Within r2SCAN + T-matrix and Boltzmann transport, As on the N site in w-InN (neutral, 1e20 defects/cm³) (remark: this method missed its lab check) is found to have a mean phonon-defect scattering rate (0.5 THz) of 0.021 ns⁻¹, a mean phonon-defect scattering rate (1 THz) of 0.65 ns⁻¹, a mean phonon-defect scattering rate (1.5 THz) of 11 ns⁻¹, a mean phonon-defect scattering rate (2 THz) of 140 ns⁻¹, a mean phonon-defect scattering rate (3 THz) of 55 ns⁻¹ and a mean phonon-defect scattering rate (4 THz) of 47 ns⁻¹. A Zn atom (neighbours O at 1.92, 1.96, 1.98 and 2.04 Å; nearest metal Ga at 3.25 Å; 3.1 Å from the defect) at interstitial H (charge +1; as a hydroxyl; nearest metals Zn at 2.4 Å, In at 2.7 Å, In at 2.7 Å, In at 2.8 Å and Zn at 2.9 Å) in amorphous In-Ga-Zn-O (In:Ga:Zn = 2:1:2) was studied in HSE06 ΔSCF on r2SCAN geometries (remark: not checked against measurements; a learned potential made the glass; without the cell's charged background, about 0.2 eV higher per unit of positive charge), where its core-level Zn 2p binding-energy shift (relative to its element's mean in the defect-free film) equals -0.72 eV.